{"formula": "Ti₂O₂N", "sg": "No. 166", "case": "(0001) face", "xc": "DFT-r2SCAN", "E_vac − EF [eV]": 5.60}
{"formula": "Sn₂Pd₃Ge", "sg": "No. 14", "case": "(010) face", "xc": "RPBE", "ΔE_C (RPBE) [eV]": 3.81, "energy of adsorption of CH₃ (GGA-RPBE) [eV]": 0.51, "RPBE ΔΔE_ads (C − CH₃) [eV]": 3.31}
{"formula": "CoNi2", "sg": "P63/mmc", "xc": "DFT-r2SCAN", "magnetization M [Bohr magnetons per atom]": 1.11}
{"formula": "Mo₄Cu₂Sr₃O₁₆", "sg": "No. 1", "xc": "r2SCAN+U", "ΔEf [eV atom⁻¹]": -2.25}